Simulation summary

compound; space group; functional; result
Rb2Zr3OF12; R-3m; r2SCAN; "fluorine 2p occupation number per atom 5.6; mean energy of the filled fluorine 2p states measured from the valence band edge -2.03 eV"
GdCoGa2; Cmmm; r2SCAN; "gallium 4s occupation number per atom 1.1; centre of gravity of the occupied Ga 4s states with respect to the Fermi energy -6.64 eV; gallium 4p occupation number per atom 2.3; centre of gravity of the occupied Ga 4p states with respect to the Fermi energy -2.74 eV"